Crystal, Symmetry, Case, expt., Method, Result
Ga₃InN₂As₂, "Pm, No. 6", -, -, PET-OMat-S (machine-learned potential), "speed of sound (longitudinal, polycrystalline) 4.909 km/s; vt (polycrystal) 2.654 km/s; elastic Debye temperature θD 335.4 K"
CoAl, C2/m, -, -, PBEsol, density of states N(E) averaged over approximately EF ± 0.4 eV 0.771 states/eV per atom; electron spin polarization in an energy window around EF -19.12 %; maximum local spin moment 0.480 μB
H-lanthanum borate, "P2₁/m, No. 11", "(010) surface plane, t_film = 10.3 Å", -, HSE06@PBE, EA 1.26 eV
zinc-blende cadmium selenide, "F4̄3m, No. 216", "(110) surface plane, t_film = 8.6 Å", "CdSe (wurtzite, P63mc): ionisation energy = 6.62 eV ((110) face, photothreshold)", PBEsol, ionization potential (IP) 5.70 eV